{"formula": "InGaZnO4 in the amorphous phase", "case": "O atom (bonded to 1 Ga and 3 Zn; 3.99 Å from the defect) at an O vacancy holding two H (charge 0; as two H on metals; the missing O was bonded to 3 In and 1 Zn; nearest metals In at 1.8 Å, Zn at 2.0 Å, In at 2.2 Å, In at 2.6 Å and Ga at 3.5 Å)", "xc": "LAK on r2SCAN geometries", "remark": "such values missed their lab check; a learned potential made the glass; includes a lasting rearrangement of the glass", "electric quadrupole coupling constant C_Q of the O-17 nucleus [MHz]": -3.31}
{"formula": "amorphous SiO2 surface with a coverage of 4.1 OH/nm²", "case": "etch step (*O)3SiF + HCOOH(g) → (*O)2SiF(OCHO) + *OH (HCOOH breaking the Si-O back bond), Si site with initial bond lengths Si-F 1.59 Å and Si-O 1.60, 1.61, 1.63 Å, breaking the 1.63 Å bond, 1.45 nm² cell", "xc": "transition-state theory on HSE06-D3(BJ)//r2SCAN+rVV10 with a ωB97M-V cluster correction", "remark": "r2SCAN+rVV10 missed its lab check on barriers; one patch of a glass that a learned potential made; one site of one small amorphous model; the reference surface relaxed to a lower form; the surface is metastable, as it has a lower form", "base-10 logarithm of the reaction rate in s⁻¹ per unoccupied site, starting from the gaseous reactant at 1 Torr and 250 °C": -4.4, "base-10 logarithm of the reaction rate in s⁻¹ per unoccupied site, starting from the gaseous reactant at 1 Torr and 600 °C": -2.4, "log10 of the rate constant in s⁻¹ for reaction from the adsorbed state at 25 °C": -8.7, "log10 of the rate constant in s⁻¹ for reaction from the adsorbed state at 250 °C": 0.0, "log10 of the rate constant in s⁻¹ for reaction from the adsorbed state at 600 °C": 4.6}